Computed values

| Formula | Symmetry | Theory | Formation energy [eV/atom] |
|---|---|---|---|
| La₂CuGaAl₆ | #99 | PET-OMat-S (machine-learned potential) | -0.47 |
| BaAu₃Si | #160 | DFT-LDA | -0.56 |